Calculated properties

With transition-state theory on rev-vdW-DF2//r2SCAN+rVV10 (no better than guessing on published processes), we obtain for the initial uptake of MoOCl4 after the inhibitor bis(dimethylamino)dimethylsilane (100 Pa; a layer with a one-molecule gap in each cell wherever it stays) on clean tungsten (110) versus OH-terminated amorphous SiO₂ (4.1 OH/nm²) (precursor at 10 Pa) (remark: this method missed its lab check on sticking probabilities; first steps on ideal surfaces, not a film's selectivity; one patch of a glass that a learned potential made; the slab has a lower form; this approach missed its lab check on selectivity; uptake on W(110) may be too high) a log10 of the uptake rate ratio of W(110) to SiO₂ at 250 °C of 7.3.
Calculations on the reaction AlH(CH3)2Cl* + RhCl2* → AlH(CH3)Cl* + Rh(CH3)Cl2* on Al/Rh-terminated RhAl(110) with harmonic transition-state theory on rev-vdW-DF2 (remark: this method missed its lab check on barriers; a bond is so stretched that an adsorbate may be little more than its pieces; the barrier may be far too high, as the path may not begin at the reactant's lowest pose) yield a 200 °C forward rate constant per site at unit coverages, log10(k/s⁻¹) of 0.7, a 300 °C forward rate constant per site at unit coverages, log10(k/s⁻¹) of 2.8 and a 400 °C forward rate constant per site at unit coverages, log10(k/s⁻¹) of 4.2.
With HSE06 ΔSCF on r2SCAN+rVV10 geometries, we obtain for a surface O atom (bonded to H and Si, and to Al of the adsorbate; level with the adsorbate-free surface's top heavy atom) beside the adsorbed product of the step O-AlMe(OiPr)* + H → O-Al(OiPr)* + CH4 (earlier: AlMe2(OiPr) monomer binds at O-H and loses Me as CH4) on α-cristobalite SiO₂(101) slab with single (Q3) silanols at a coverage of 4.9 nm⁻² (coverage 0.61 per nm²) (remark: its lab check passed, but had no case like this; the product may have lower forms) an O 1s BE (vs. E_vac of the adsorbate-free surface, one-point calibration to experiment) of 539.85 eV and a binding energy offset of the oxygen 1s photoemission peak from the substrate's own peak of 1.90 eV.
With r2SCAN-D4//ωB97X-D3(BJ), we obtain for gaseous La(OH)2⁻ (singlet, anion of: dihydroxolanthanum) a ΔE_elec(triplet − singlet) of 0.20 eV.
Calculations on pseudomorphic Mo on single-layer WS₂ with r2SCAN+rVV10 yield a min(ε1, ε2) of the film vs its own bcc (110), tensile positive of 0.9 %, a larger principal misfit strain relative to its own bcc (110) (tensile positive) of 23.5 % and a film strain from lattice misfit, fcc (111) at the same volume per atom as the unstrained state (positive for tension) of 13.2 %.
With r2SCAN-D4//ωB97X-D3(BJ), we obtain for gaseous Ta(OH)3 (name: trihydroxotantalum) (remark: not checked against measurements; the ion is at best metastable) an AEA of 0.07 eV and a VDE (anion) of 0.66 eV.
With RPBE ΔSCF on r2SCAN+rVV10 geometries, we obtain for an O atom (in HO2; bonded to O, and to 2 Ru of the surface) of reacted O2 (turned into HO2 (with H from the slab, on Ru)) on H-covered Ru(0001) (θ = 1 ML, fcc sites) (coverage 0.99 per nm²) (remark: not checked against measurements; other products may be lower) a ΔBE(O 1s) vs. O bonded to 2 H in gas-phase H₂O, after adding the work function Φ of the adsorbate-free surface of -3.74 eV.
With PBEsol at r2SCAN's lattice, we obtain for an arsenic–hydrogen defect pair (As_Te–Hᵢ) in sphalerite-type cadmium(II) telluride (charge 0, C3v symmetry, local vibrational mode: the 3rd highest of 3, mostly of atoms other than the defect's H, 2-fold degenerate) an ω_harm (64-site cell, 1 k-point) of 195 cm-1.